{"compound": "RuO₂/o-Hf₀.₅Zr₀.₅O₂/RuO₂ stack in short circuit ((001)-oriented Pca2_1 film, O-terminated (100) electrodes)", "system": "8 cation planes thick, ordered alloy, rutile RuO2 strained to fit the film, abrupt single-domain model, polarization counted from cubic fluorite, with 1/2 H added for each outermost cation at its top interface, polarized away from the top interface", "method": "RPBE on r²SCAN+rVV10 geometries", "remark": "not checked against measurements; an energy is sensitive to spin; the reference film became distorted at an interface; includes any change in the interface's reconstruction", "energy change from the stoichiometric interface, relative to H₂ at 0 K, uncorrected [eV per H added]": -0.96}